Calculations on a Cl atom (in AlCl2; bonded to Al, and to Hf of the surface) of reacted AlCl3 (split into AlCl2 (on Hf and O) and Cl (on Hf)) on clean (001) face of HfO<sub>2</sub> in the monoclinic phase (θ = 0.95 nm⁻²) with PBEsol ΔSCF on r2SCAN+rVV10 geometries (remark: its lab check passed, but had no case like this; the surface is metastable, as it has a lower form; other products may be lower) yield a core-level Cl 2p3/2 binding energy (from the vacuum level of the adsorbate-free surface, calibrated to one measured line) of 204.46 eV.